1. LaP₅O₁₄ in P2₁/c: DFT-r2SCAN La a-axis RMS displacement at 298 K 0.079 Å, rms displacement of La along the b axis at 298 K 0.076 Å, rms thermal displacement of La atoms parallel to c at 298 K 0.074 Å, P a-axis RMS displacement at 298 K 0.082 Å, rms displacement of P along the b axis at 298 K 0.089 Å, rms thermal displacement of P atoms parallel to c at 298 K 0.077 Å
2. Mg₈V₅O₁₆ in P1: r2SCAN+U formation energy -2.8 eV/atom
3. Co₇NiSi₁₆ in Fm3̄m: DFT-r2SCAN ρ(300 K) 9 micro-ohm cm
4. BaHf2O5 in C2/m: DFT-r2SCAN computed smallest direct gap including spin–orbit coupling (SOC) 4.37 eV
5. Y4MnSe7 in Cm: DFT-HSE06 high-frequency dielectric constant ε_∞ 7.32, index of refraction 2.71, birefringence 0.077, reflectivity below the band gap 0.212, α_el 48.1 Å³ per formula unit
6. ordered Ga₀.₅Al₀.₅Se₀.₅S₀.₅ in P3m1: r2SCAN and r2SCAN+rVV10 (remark: signs depend on the cell's orientation) r33 (ionic) -0.18 pm/V, r22 (ionic) -0.11 pm/V, r51 (ionic) -0.07 pm/V, r13 (ionic) -0.04 pm/V
7. KNO₃ phase IV in Pnma, electron carriers: r2SCAN + spin-orbit coupling (remark: The electrons are so heavy that they may hop rather than move in bands, which the calculation assumes) Seebeck coefficient α for a doping density of 1e+18/cm³ at 900 K -823 uV/K, Seebeck coefficient α for a doping density of 1e+19/cm³ at 900 K -625 uV/K, Seebeck coefficient α for a doping density of 1e+20/cm³ at 900 K -426 uV/K, Seebeck coefficient α for a doping density of 1e+21/cm³ at 900 K -225 uV/K
8. Hf₃Pt₄Bi₂Sb₂ in I4̄2m, mobile holes (h⁺): r2SCAN + spin-orbit coupling (remark: The undoped crystal's own electrons and holes change the coefficient by 10 μV/K or more up to 10¹⁸ per cm³ at 600 K and up to 10¹⁹ at 900 K, and the second set's often at heavier doping and lower temperature too. Those values, of which some even have their sign reversed, hang on the gap, and on giving electrons and holes the same relaxation time. HSE06 gives these bands a gap of 0.71 eV) Seebeck coefficient α for a doping density of 1e+18/cm³ at room temperature 507 uV/K, Seebeck coefficient α for a doping density of 1e+19/cm³ at room temperature 313 uV/K, Seebeck coefficient α for a doping density of 1e+20/cm³ at room temperature 145 uV/K, Seebeck coefficient α for a doping density of 1e+21/cm³ at room temperature 46 uV/K
9. Sn₃TeSe₈ in R3̄m, temperature: 600 K: r2SCAN+rVV10 median mean free path of heat-carrying phonons 22 nm, median v_g of heat-carrying phonons 2.0 km s⁻¹, κ-weighted median phonon relaxation time 9.5 ps
10. full-Heusler Ni2HfSn in Fm-3m: DFT-r2SCAN temperature coefficient of resistivity at room temperature 0.35 % per K, electrical resistivity at 77 K 7.7 micro-ohm cm, 300 K resistivity of a 8 nm line along the most conductive of the three axes 51 micro-ohm cm, current-weighted electron mean free path at room temperature 4.1 nm, Drude momentum relaxation time at room temperature 7.6 fs, electron thermal conductivity k_e at room temperature (WF law) 20 W/mK
11. ZnS in P3m1: DFT-r2SCAN (remark: signs depend on the cell's orientation) piezo constant e15 0.08 C m⁻², piezo constant e22 -0.04 C m⁻², piezo constant e31 0.09 C m⁻², piezo constant e33 -0.16 C m⁻²
12. MnPdAs in P6̄2m: DFT-r2SCAN shortest Pd–As bond length 2.49 Å, shortest Mn–As bond length 2.69 Å
13. AgCu₂NbSe₄ in P4̄2m, mobile holes (h⁺): HSE06 + spin-orbit coupling Seebeck coefficient α for a doping density of 1e+18/cm³ at 600 K 627 uV/K, Seebeck coefficient α for a doping density of 1e+19/cm³ at 600 K 430 uV/K, Seebeck coefficient α for a doping density of 1e+20/cm³ at 600 K 242 uV/K, Seebeck coefficient α for a doping density of 1e+21/cm³ at 600 K 94 uV/K
14. Sb₂OS₂ in C2/m: r2SCAN+rVV10 and r2SCAN band center of the strongest IR absorption 566 cm⁻¹, highest infrared intensity among the vibrational modes 1000 km/mol, total infrared absorption intensity 4738 km/mol, wavenumber of the highest-lying longitudinal polar phonon 625 cm⁻¹
15. BiGa₂Al(BO₃)₄ in C2: DFT-r2SCAN (remark: signs depend on the cell's orientation) r22 (ionic) -0.43 pm/V, r61 (ionic) 0.28 pm/V, r12 (ionic) 0.22 pm/V, r43 (ionic) 0.26 pm/V, r41 (ionic) -0.21 pm/V, r52 (ionic) -0.14 pm/V
16. ScGeSe in P4/nmm: DFT-r2SCAN median phonon energy weighted by contribution to the resistivity at 77 K 14 meV
17. K₆MgO₄ in P6₃mc, mobile holes (h⁺): r2SCAN + spin-orbit coupling peak thermoelectric power factor per relaxation time at room temperature 5.6 ×10¹⁰ W/(m K² s), peak thermoelectric power factor per relaxation time at 600 K 7.3 ×10¹⁰ W/(m K² s), peak thermoelectric power factor per relaxation time at 900 K 7.7 ×10¹⁰ W/(m K² s)
18. ordered MgHf₀.₅Zr₀.₅N₂ in P2/m: r2SCAN + spin-orbit coupling Seebeck coefficient at zero doping and T = 900 K -405 uV/K
19. Ba2HfS4 in I4/mmm: DFT-HSE06 high-frequency dielectric constant ε_∞ 5.80, index of refraction 2.41, birefringence 0.091, reflectivity below the band gap 0.171, α_el 28.0 Å³ per formula unit
20. La₅BiTe₄ in I4/mmm: PBEsol + spin-orbit coupling ρ(300 K) 27 micro-ohm cm
21. Ca₂TeO₅ in C2/c, temperature: 300 K: DFT-r2SCAN phonon frequency below which 50% of the heat is carried for a grain size of 100 nm 83 cm⁻¹, phonon frequency below which 90% of the heat is carried for a grain size of 100 nm 317 cm⁻¹
22. Al₆Ge₅ in R3̄c: DFT-r2SCAN valence band edge slope dE_v/dT at room temperature with fixed lattice parameters 0.17 meV/K, VBM ZPR (fixed lattice) 17 meV, electron–phonon renormalisation of the valence band maximum at room temperature with fixed lattice parameters 56 meV
23. NiO in Fm-3m: r2SCAN+U isochoric specific heat capacity (298 K) 0.538 J/(g K)
24. Ag₂S in Cmcm: DFT-r2SCAN wavenumber of the highest-lying longitudinal polar phonon 302 cm⁻¹
25. ordered W₀.₅Mo₀.₅O₂ in Cmmm: r2SCAN+U shortest W–O bond length 1.91 Å, shortest Mo–O bond length 2.11 Å
26. HgCdTe2 in Cm: HSE06 + spin-orbit coupling intrinsic Seebeck coefficient along the least conductive principal axis at room temperature -617 uV/K, intrinsic Seebeck coefficient along the least conductive principal axis at 600 K -295 uV/K, intrinsic Seebeck coefficient along the least conductive principal axis at 900 K -192 uV/K
27. Fe₃(BO₃)₂ in Pnnm: r2SCAN+U square root of the per-axis mean-square displacement (MSD) of Fe at 0 K 0.043 Å, square root of the per-axis mean-square displacement (MSD) of B at 0 K 0.052 Å, square root of the per-axis mean-square displacement (MSD) of O at 0 K 0.055 Å
28. Sr₃BiAs in Pmmn: r2SCAN+rVV10 Sr-projected mean phonon frequency 102 cm⁻¹, Bi-projected mean phonon frequency 64 cm⁻¹, As-projected mean phonon frequency 128 cm⁻¹
29. Sr₄Bi₂O in I4mm, mobile holes (h⁺): r2SCAN + spin-orbit coupling (remark: The undoped crystal's own electrons and holes change the coefficient by 10 μV/K or more up to 10¹⁸ per cm³ at 900 K, and the second set's often at heavier doping and lower temperature too. Those values hang on the gap, and on giving electrons and holes the same relaxation time. r2SCAN usually makes a gap too narrow. HSE06 gives these bands a gap of 0.88 eV) peak thermoelectric power factor per relaxation time at room temperature 5.0 ×10¹⁰ W/(m K² s), peak thermoelectric power factor per relaxation time at 600 K 13 ×10¹⁰ W/(m K² s), peak thermoelectric power factor per relaxation time at 900 K 20 ×10¹⁰ W/(m K² s)
30. CaNiSi₂O₆ in C2/c: r2SCAN+U and HSE06 high-frequency dielectric constant ε_∞ 3.03, ionic dielectric constant 5.19, index of refraction 1.74, birefringence 0.037, reflectivity below the band gap 0.073, α_el 10.5 Å³ per formula unit; vs experiment: refractive index = 1.7742 (clinopyroxene, at 589 nm, greatest principal value)
31. Cu₂ZnSiTe₂S₂ in C2, electron carriers: r2SCAN + spin-orbit coupling peak thermoelectric power factor per relaxation time at room temperature 5.7 ×10¹⁰ W/(m K² s), peak thermoelectric power factor per relaxation time at 600 K 22 ×10¹⁰ W/(m K² s), peak thermoelectric power factor per relaxation time at 900 K 43 ×10¹⁰ W/(m K² s)
32. InSnSb in P3m1: PBEsol + spin-orbit coupling ħω_p,a 6.2 eV, ħω_p,c 6.6 eV